OH-covered wurtzite ZnO(0001) with 5.6 bridging OH groups per nm², reaction OH* + N2H4 → NHNH2* + H2O (surface group's replacement), 1.08 nm² slab cell by rev-vdW-DF2//r2SCAN+rVV10 (remark: not checked against measurements; the polar slab has an unscreened field; the product isn't quite the equation's) => transition-state energy relative to the separated reactants -1.22 eV, reverse reaction barrier relative to the adsorbed product state 0.06 eV
non-crystalline Zn2SiO4, reaction Zn-O + H2 → Zn-H + H-O of one molecule with one Zn-O bond, mean from a sample of 3 typical bonds by PBE0-D3(BJ) on r2SCAN+rVV10 geometries (remark: barely checked against measurements; a learned potential made the glass; probably about 0.2 eV too low, to judge by coupled cluster on molecules; the search is unsure in glasses with a metal; reducing the cations instead may be far more favourable; at some sites a higher saddle may lie on the way) => ETS (vs. free gas + empty glass) 1.66 eV
hydroxylated beta-Ga2O3 (010) surface with 5.8 terminal and 5.8 bridging OH groups per square nanometre, reaction O-H* + Sn(OMe)4 → O-Sn(OMe)3* + MeOH (first ligand exchange), 1.37 nm² slab cell by rev-vdW-DF2//r2SCAN+rVV10 (remark: r2SCAN+rVV10 missed its lab check on barriers; a higher saddle may lie on the way) => transition-state energy relative to the separated reactants -1.91 eV, reverse reaction barrier relative to the adsorbed product state 0.02 eV
SiOₓ (amorphous, x = 1.75, cell formula Si40O70), reaction Si-Si + HBr → Si-Br + H-Si of one molecule with one Si-Si bond, one 2.3 Å bond taken for a low-energy product, attacked Si (3 O and 1 Si neighbours) and leaving Si (3 O and 1 Si neighbours at 110°, 110° and 111° to the bond) by PBE0-D3(BJ) on r2SCAN+rVV10 geometries (remark: barely checked against measurements; the glass is a bond-switching model; other bonds change too; probably about 0.2 eV too low, to judge by coupled cluster on molecules) => ETS (vs. free gas + empty glass) 2.41 eV, barrier height from the molecule's lowest-energy configuration adjacent to the bond 1.32 eV
non-crystalline Y2O3, reaction Y-O + NH3 → Y-NH2 + H-O of one molecule with one Y-O bond, one 2.33 Å bond taken as a low-product site, its attacked Y bound to 7 O and its leaving O bound to 4 Y at 103°, 132° and 139° to the bond by rev-vdW-DF2 on r2SCAN+rVV10 geometries (remark: barely checked against measurements; a learned potential made the glass; other bonds change too; probably about 0.2 eV too low, to judge by coupled cluster on molecules; the search is unsure in glasses with a metal; includes a lasting rearrangement of the glass) => ETS (vs. free gas + empty glass) 0.63 eV
(0001)-oriented β-Si3N4 covered by NH2 and NH species at respective areal densities of 6.0 and 6.0 per nm², etch step (*N)TiF3 + HCl(g) → *NH + TiClF3(g) (HCl breaking the last Ti-N back bond; once the site has reacted with 2 HF; Ti in place of the reacting Si atom; the site also has a dative bond to *NH; the site also has a dative bond to *NH2), periodic slab with a lateral area of 1.50 nm² by r2SCAN+rVV10 (remark: this method missed its lab check on barriers; a higher saddle may lie on the way; a lower path may exist; the reference surface relaxed to a lower form) => transition-state energy relative to the separated reactants 2.96 eV, activation energy of the reverse reaction starting from the adsorbed products 3.20 eV
amorphous As2Se3, reaction As-As + HCl → As-Cl + H-As of one molecule with one As-As bond, mean over 3 typical bonds by r2SCAN+rVV10 (remark: barely checked against measurements; a learned potential made the glass; probably about 0.2 eV too low, to judge by coupled cluster on molecules; many such bonds gave no path; at some sites the attacked bond doesn't fully break) => ETS (vs. free gas + empty glass) 1.23 eV, barrier height from the molecule's lowest-energy configuration adjacent to the bond 1.32 eV
amorphous ZrSiO4, reaction Zr-O + NH3 → Zr-NH2 + H-O of one molecule with one Zr-O bond, at one 2.24 Å bond picked as typical, with the attacked Zr bonded to 6 O, and the leaving O to 1 Si and 2 Zr at angles of 106° and 129° to the bond by r2SCAN+rVV10 (remark: barely checked against measurements; a learned potential made the glass; other bonds change too; probably about 0.2 eV too low, to judge by coupled cluster on molecules; the search is unsure in glasses with a metal; the attacked bond doesn't fully break) => ETS (vs. free gas + empty glass) 2.37 eV
organosilicate glass (SiCOH) with 25% of its bridges as Si-CH2-Si (Si32C16O48H32 model), reaction Si-O + H2S → Si-SH + H-O of one molecule with one Si-O bond, one typical bond, r = 1.62 Å, θ(Si–O–Si) = 136°, nearest neighbors of attacked Si: 4 O, of leaving O: 2 Si by PBE0-D3(BJ) on r2SCAN+rVV10 geometries (remark: barely checked against measurements; the glass is a bond-switching model; probably about 0.2 eV too low, to judge by coupled cluster on molecules; leaves out any barrier to the bond's final parting) => ETS (vs. free gas + empty glass) 2.18 eV, barrier height from the molecule's lowest-energy configuration adjacent to the bond 1.86 eV
non-crystalline GeSe, reaction Ge-Se + HF → Ge-F + H-Se of one molecule with one Ge-Se bond, attack on Ge bonded to 2 Se and 2 Ge, at one 2.37 Å bond chosen for a low-energy TS, the leaving Se linking 2 Ge at 113° by rev-vdW-DF2 on r2SCAN+rVV10 geometries (remark: barely checked against measurements; a learned potential made the glass; other bonds change too; probably about 0.2 eV too low, to judge by coupled cluster on molecules; the highest of 2 saddles; the attacked bond doesn't fully break) => ETS (vs. free gas + empty glass) 0.04 eV, barrier height from the molecule's lowest-energy configuration adjacent to the bond 0.37 eV
α-quartz SiO2(0001) with 9.7 geminal silanols per nm², etch step (*O)2SiF(OH) + HF(g) + NH3(g) → (*O)2SiF2 + H2O(g) + NH3(g) (HF replacing OH, with NH3 as the proton's relay), 1.44 nm² cell by HSE06-D3(BJ)//r2SCAN+rVV10 with a CCSD(T) cluster correction (remark: r2SCAN+rVV10 missed its lab check on barriers; a higher saddle may lie on the way; the saddle covers only a later part of the step; the saddle may be that of another motion) => transition-state energy relative to the separated reactants -0.46 eV
non-crystalline Si4O5N2, reaction Si-O + HBr → Si-Br + H-O of one molecule with one Si-O bond, mean from a sample of 3 typical bonds by r2SCAN+rVV10 (remark: barely checked against measurements; a learned potential made the glass; probably about 0.2 eV too low, to judge by coupled cluster on molecules; at some sites the attacked bond doesn't fully break) => ETS (vs. free gas + empty glass) 2.21 eV, barrier height from the molecule's lowest-energy configuration adjacent to the bond 0.82 eV
non-crystalline Al3O3N, reaction Al-N + H2 → Al-H + H-N of one molecule with one Al-N bond, mean from a sample of 3 typical bonds by PBE0-D3(BJ) on r2SCAN+rVV10 geometries (remark: barely checked against measurements; a learned potential made the glass; probably about 0.2 eV too low, to judge by coupled cluster on molecules; the search is unsure in glasses with a metal; at some sites the attacked bond doesn't fully break) => ETS (vs. free gas + empty glass) 2.61 eV
non-crystalline AlN, reaction Al-N + H2S → Al-SH + H-N of one molecule with one Al-N bond, one 1.84 Å bond, chosen for its low-lying saddle point, between the attacked Al (bonded to 4 N) and the leaving N (bonded to 4 Al, at 87°, 119° and 125° to the bond) by r2SCAN+rVV10 (remark: barely checked against measurements; a learned potential made the glass; other bonds change too; probably about 0.2 eV too low, to judge by coupled cluster on molecules; the search is unsure in glasses with a metal; the attacked bond doesn't fully break) => ETS (vs. free gas + empty glass) 1.95 eV, barrier height from the molecule's lowest-energy configuration adjacent to the bond 0.67 eV
a-SiC:H (42 at.% H, Si40C44H60), reaction Si-C + CH3OH → Si-OCH3 + H-C of one molecule with one Si-C bond, single typical site, bond length 1.89 Å, first shell of target Si: 4 C, of leaving C: 2 H and 2 Si, angles to the bond at C: 105°, 107°, 115° by rev-vdW-DF2 on r2SCAN+rVV10 geometries (remark: barely checked against measurements; the glass is a bond-switching model; probably about 0.2 eV too low, to judge by coupled cluster on molecules; the highest of 2 saddles; a higher saddle may lie on the way) => ETS (vs. free gas + empty glass) 3.19 eV, barrier height from the molecule's lowest-energy configuration adjacent to the bond 2.96 eV
phosphosilicate glass with one P to eight Si (modelled as Si32P4O74), reaction Si-O + CH3OH → Si-OCH3 + H-O of one molecule with one Si-O bond, at one 1.63 Å bond picked for a low transition state and for a low product, with the attacked Si bonded to 4 O, and the leaving O to 2 Si at an angle of 126° to the bond by r2SCAN+rVV10 (remark: barely checked against measurements; the glass is a bond-switching model; probably about 0.2 eV too low, to judge by coupled cluster on molecules) => ETS (vs. free gas + empty glass) 0.21 eV, barrier height from the molecule's lowest-energy configuration adjacent to the bond 0.71 eV
non-crystalline Hf2Si2O5N2, reaction Si-O + NH3 → Si-NH2 + H-O of one molecule with one Si-O bond, one 1.59 Å Si–O bond chosen for a low transition state, attacked Si bonded to 3 O and 1 N, leaving O bonded to 1 Si and 1 Hf at 132° to the bond by rev-vdW-DF2 on r2SCAN+rVV10 geometries (remark: barely checked against measurements; a learned potential made the glass; other bonds change too; probably about 0.2 eV too low, to judge by coupled cluster on molecules; the search is unsure in glasses with a metal; the highest of 3 saddles) => ETS (vs. free gas + empty glass) 0.52 eV
non-crystalline CaMgSi2O6, reaction Ca-O + HF → Ca-F + H-O of one molecule with one Ca-O bond, mean from a sample of 2 typical bonds by rev-vdW-DF2 on r2SCAN+rVV10 geometries (remark: barely checked against measurements; a learned potential made the glass; probably about 0.2 eV too low, to judge by coupled cluster on molecules; the search is unsure in glasses with a metal; many such bonds gave no path; the molecule may have easier ways to react; at some sites the attacked bond doesn't fully break) => ETS (vs. free gas + empty glass) 0.27 eV
non-crystalline Nb2O5, reaction Nb-O + H2 → Nb-H + H-O of one molecule with one Nb-O bond, one typical bond, r = 1.86 Å, θ(Nb–O–Nb) = 145°, nearest neighbors of attacked Nb: 6 O, of leaving O: 2 Nb by r2SCAN+rVV10 (remark: barely checked against measurements; a learned potential made the glass; other bonds change too; probably about 0.2 eV too low, to judge by coupled cluster on molecules; the search is unsure in glasses with a metal; reducing the cations instead may be far more favourable; the attacked bond doesn't fully break) => ETS (vs. free gas + empty glass) 1.56 eV, barrier height from the molecule's lowest-energy configuration adjacent to the bond 1.48 eV
Si-rich a-SiN:H with 13 at.% H (Si52N56H16 model), reaction Si-H + HBr → Si-Br + H2 of one molecule with one Si-H bond, lowest located in a site search for this bond type by r2SCAN on r2SCAN+rVV10 geometries (remark: barely checked against measurements; the glass is a bond-switching model; probably about 0.2 eV too low, to judge by coupled cluster on molecules; the molecule may have easier ways to react) => ETS (vs. free gas + empty glass) 0.35 eV
non-crystalline SrTiO3, reaction Sr-O + NH3 → Sr-NH2 + H-O of one molecule with one Sr-O bond, one reaction site selected for a low transition state, bond length 2.41 Å, 7 O on the attacked Sr, 2 Ti and 1 Sr on the leaving O, angles to that bond at O of 106° and 159° by rev-vdW-DF2 on r2SCAN+rVV10 geometries (remark: barely checked against measurements; a learned potential made the glass; other bonds change too; probably about 0.2 eV too low, to judge by coupled cluster on molecules; the search is unsure in glasses with a metal; the attacked bond doesn't fully break) => ETS (vs. free gas + empty glass) 0.57 eV
hydroxylated anatase TiO2(001), with 4.7 terminal OH per nm², reaction O-H* + MgCp2 → O-Mg(C5H5)* + CpH (first ligand exchange), 1.28 nm² cell by r2SCAN+rVV10 (remark: this method missed its lab check on barriers; charge probably enters the slab's conduction band, so it's sensitive to the k-mesh and method) => transition-state energy relative to the separated reactants -0.49 eV, reverse reaction barrier relative to the adsorbed product state 0.59 eV
amorphous SiBCN with 8% H (modelled as Si28B24N54C8H10), reaction Si-C + CH3OH → Si-OCH3 + H-C of one molecule with one Si-C bond, lowest found in a search over such bonds by PBE0-D3(BJ) on r2SCAN+rVV10 geometries (remark: barely checked against measurements; the glass is a bond-switching model; this glass's gap and easiest reactions may be those of defects; probably about 0.2 eV too low, to judge by coupled cluster on molecules; the molecule may have easier ways to react; the attacked bond doesn't fully break) => ETS (vs. free gas + empty glass) 0.07 eV
mono-F-terminated Si(111), one F per top-layer Si, etch step (*Si)3Si• + PF5(g) → (*Si)3SiF + PF4(g) (the dangling bond taking F from PF5), lateral cell area of 1.15 nm² by RPBE//r2SCAN+rVV10 (remark: r2SCAN+rVV10 missed its lab check on barriers; a structure isn't fully relaxed; semilocal DFT tends to lower or remove radicals' barriers) => transition-state energy relative to the separated reactants 1.32 eV